At the transition-state theory on r²SCAN+rVV10 level, the reaction SiCl4(g) → SiCl3* + Cl* (dissociative adsorption) at the two atoms of one dimer (bare Si and bare Si) on 2×1-reconstructed Si(001) with all other surface sites terminated by Cl (2.36 nm² cell) (remark: this method missed its lab check on barriers) shows a log10 of the barrier-crossing rate in s⁻¹ per vacant site from the gas phase at 400 °C and 1 Torr of 0.1, a log10 of the barrier-crossing rate in s⁻¹ per vacant site from the gas phase at 600 °C and 1 Torr of 0.4, a log10 of the barrier-crossing rate in s⁻¹ per vacant site from the gas phase at 800 °C and 1 Torr of 0.7, a log10 of the barrier-crossing rate in s⁻¹ per vacant site from the gas phase at 1000 °C and 1 Torr of 0.9, a log10(k/s⁻¹) from the adsorbed state at 400 °C of 7.7 and a log10(k/s⁻¹) from the adsorbed state at 600 °C of 8.7.

At the PBEsol + Boltzmann transport with a constant relaxation time level, monoclinic Ni4Au2Si7 (C2/m, No. 12) (r2SCAN structure, axes b < c < a) (remark: the same calculation in r2SCAN missed its lab check on Hall coefficients for a constant mean free path; so anisotropic that a polycrystal's value can lie far from the mean) shows a direction-averaged ordinary low-field Hall coefficient RH at 295 K (negative for electrons) of 7.17 ×10⁻¹⁰ m³/C.

According to harmonic transition-state theory on optB88-vdW//rev-vdW-DF2, the reaction Ru(C2H5)F4* → Ru(C2H4)F4* + H* on Al-terminated RuAl(100) (remark: the same calculation in rev-vdW-DF2 missed its lab check on barriers) has a log10 of the forward rate coefficient in s⁻¹ at 200 °C of -10.8, a log10 of the forward rate coefficient in s⁻¹ at 300 °C of -6.9, a log10 of the forward rate coefficient in s⁻¹ at 400 °C of -4.1 and a base-10 logarithm of the per-site reverse rate constant in s⁻¹ at 300 °C and unit coverages of -7.9.

According to rev-vdW-DF2, dmpd adsorbed on Ru(10-15) (dmpd: 2,4-dimethylpentadienyl) has a net charge of the adsorbed species by Bader analysis of -0.46 e, a work function shift on adsorption at 1 adsorbate per 1.35 nm² of -0.58 eV and a highest-frequency harmonic mode of the adsorbate of 3050 cm^-1.

At the ωB97M-V//ωB97X-D3(BJ) level, the gas-phase dissociation BH(OMe)⁻ → B(OMe) + H⁻ (remark: not checked against measurements) shows a 0 K dissociation energy of 1.62 eV.

According to HSE06-D3(BJ)//r²SCAN+rVV10, the reaction GeH2(g) → GeH2* (addition to dangling bonds; the Ge atom bridges the two sites) at the two atoms of one dimer (bare Ge and bare Ge) on 2×1-reconstructed Si(001), otherwise Cl-terminated (2.36 nm² cell) (remark: not checked against measurements) has a reaction energy from separated reactants to product of -2.88 eV.

At the ωB97M-V/SMD//B3LYP-D4 level, the first transition state in the aqueous cleavage of the Si-O bond of Si(OH)2-O in the ring Si(OH)2O(Si(OH)2O) (a cluster model of strained SiO2) by water (3 further explicit waters, in pure water, associative path; at this point: Si-O forms) shows a WBI of the Si–O bond to the leaving group of 0.61, an intrinsic atomic orbital (IAO) charge on the Si center of 1.92 e, an IAO partial charge of the leaving oxygen atom of -1.03 e and a WBI of the forming Si–O bond of 0.10.

According to r²SCAN+rVV10, perovskite-phase SrTiO3 ((111) film at +1% biaxial strain, space group Cc, pseudocubic axes a ≤ b ≤ c) (remark: not checked against measurements; functionals disagree on how polar it is; omits the quantum motion that keeps real SrTiO3 non-polar) has a mean polar displacement Δ_Ti along a of 0.065 angstrom, an average polar shift of Ti in the b direction of 0.051 angstrom and an average Ti polar off-centering along c of 0.055 angstrom.

According to ωB97M-V/SMD//B3LYP-D4, the second transition state in the aqueous cleavage of the Si-O bond of SiF3-OSi(OH)3 (a cluster model of SiO2) by F⁻ with NH4⁺ (3 further explicit waters, etchant at 1 mol/L, its parts already together, associative path; at this point: Si-O forms) has a WBI of the Si–O bond to the leaving group of 0.61, an intrinsic atomic orbital (IAO) charge on the Si center of 2.03 e, an IAO partial charge of the leaving oxygen atom of -1.02 e and a WBI of the forming Si–O bond of 0.08.

At the rev-vdW-DF2//r²SCAN+rVV10 level, the reaction SiHCl3(g) → SiHCl2* + Cl* (dissociative adsorption) at two neighbouring top atoms (bare C and bare C) on otherwise H-covered 4H-SiC(000-1) (0.98 nm² cell) (remark: not checked against measurements) shows a precursor-state adsorption energy before reaction (negative = bound) of -0.38 eV and a reaction energy from separated reactants to product of -2.93 eV.

According to rev-vdW-DF2, adsorbed PF splitting into F* and P* on Si-terminated MnP-type RhSi(011) (cell axes ordered b < a < c) has a F-P bond length in the transition state (breaking bond) of 1.76 angstrom, a magnitude of the TS imaginary frequency with the slab atoms held fixed of 98 cm^-1, a net QTAIM charge on the adsorbate in the transition state of -0.14 e and a ΔZPE‡ (forward) of -0.02 eV.

At the r²SCAN-D4/SMD//B3LYP-D4 level, the rupture of the Si–N linkage of the Si(OH)2-NH moiety in a ring-shaped silicon nitride model cluster, Si(OH)2NH(SiH2NH), by the HF2⁻ ion in water (3 further explicit waters, etchant at 1 mol/L, associative path) (remark: this method missed its lab check) shows a ΔG of the reactant complex vs. separated reactants (25 °C) of 7.6 kJ mol⁻¹, a ΔG‡(TS1) vs. separated reactants (Si–F formation, 25 °C) of 31.8 kJ mol⁻¹, a G(adduct intermediate) − G(separated reactants) at 25 °C of -73.0 kJ mol⁻¹, a free energy of the second transition state (Si–N bond breaking) relative to the isolated reactants at 25 °C of -58.5 kJ mol⁻¹ and a ΔG(separated reactants → product complex) at 25 °C of -118.6 kJ mol⁻¹.

At the r²SCAN level, an O atom (bonded to 2 In and 1 Zn; to 2 In and 2 Zn without the defect; 3.66 Å from the defect) at interstitial H (charge +1; as a hydroxyl; nearest metals In at 2.5 Å, Zn at 2.7 Å, In at 2.8 Å, Ga at 2.9 Å and In at 3.1 Å) in amorphous indium gallium zinc oxide with an atomic ratio of In:Ga:Zn = 2:1:2 (remark: not checked against measurements; a learned potential made the glass; without the cell's charged background, about 0.2 eV higher per unit of positive charge; with the core hole its sign may differ) shows an initial-state ΔBE(O 1s) vs. the O mean in the defect-free film of -0.17 eV and an initial-state O 1s core-level binding energy shift relative to the same atom in the defect-free structure of 0.18 eV.

At the r²SCAN ΔSCF on r²SCAN+rVV10 geometries level, an O atom (in C2H7HfO3; bonded to H and Hf; accepting an H bond from O) of the adsorbed product of the step O-Hf(OMe)3* + H2O → O-Hf(OH)(OMe)2* + MeOH (earlier: Hf(OMe)4 monomer binds at O-H and loses OMe as MeOH) on α-cristobalite SiO2 (101) with silanol number αOH = 4.9 nm⁻² (single silanols) (coverage 0.61 per nm²) (remark: its lab check passed, but had no case like this; the product may have lower forms) shows an O 1s core-level binding energy (CLBE, from the surface's pre-adsorption vacuum level, aligned to one measured peak) of 537.68 eV, an O 1s core-level shift with respect to the substrate line of -0.29 eV, a ΔBE_initial(O 1s) vs. substrate peak of -0.29 eV and an O 1s final-state shift vs. the substrate line of 0.00 eV.

According to HSE06-D3(BJ)//r²SCAN+rVV10, tricarbonyl(trimethylenemethane)ruthenium adsorbed on a full inhibitor layer of ethanol (bound by EtOH + OH* → C2H5O* + H2O; 4.7 per nm²), less one molecule per cell, on amorphous Ta2O5 with 4.7×10¹⁴ OH/cm² (1.27 nm² cell) (remark: not checked against measurements; one patch of a glass that a learned potential made; the slab has a lower form) has a molecular ΔE_ads (negative for binding) of -0.71 eV.

At the r²SCAN + transition-state theory level, H_i defect in amorphous In-Ga-Zn oxide, cation ratio In:Ga:Zn = 1:3:6 (154-atom sample no. 3) (remark: a learned potential made the glass; the activation energy is too high, to judge by measurements) shows a log10 D (cm²/s) at 400 °C, EF at the CBM, with trapping in charge state -1 of -10.3.